Computed values

r2SCAN run on Sr2CaSnSe4 (space group P2/m) finished: energy of formation = -1.84 eV per atom